DFT results

rhombohedral chromium gallium carbide (R3m, no. 160)
functional: r2SCAN meta-GGA
2p orbital population per C atom (occupied states): 3.2
DOS-weighted average of E − E_F over occupied C 2p states: -4.86 eV

tetragonal ZrFeAs2 (zirconium iron arsenide) (P4/nmm, no. 129)
functional: r2SCAN meta-GGA
mean atoms-in-molecules (AIM) basin volume for Zr: 13.9 Å^3
mean atoms-in-molecules (AIM) basin volume for Fe: 12.6 Å^3
mean atoms-in-molecules (AIM) basin volume for As: 20.5 Å^3

tetragonal V-Mn-Ru compound V4MnRu5 (P4/mmm, no. 123)
functional: r2SCAN meta-GGA
reflectivity for light of wavelength 450 nm: 64 %
reflectivity for light of wavelength 550 nm: 63 %
reflectivity for light of wavelength 633 nm: 61 %
reflectivity for light of wavelength 650 nm: 61 %

rhombohedral Zr-Ta-Mo compound Zr2Ta3Mo (R-3m, no. 166)
functional: r2SCAN meta-GGA
ΔE_f: 0.0 eV per atom